MgTe (R3̄m) by r²SCAN+rVV10 → average Bader volume of Mg 7.4 Å^3, average Bader volume of Te 60.9 Å^3
MnNiP (P6̄2m) by DFT-r2SCAN → average Bader volume of Mn 9.9 Å^3, average Bader volume of Ni 10.6 Å^3, average Bader volume of P 14.9 Å^3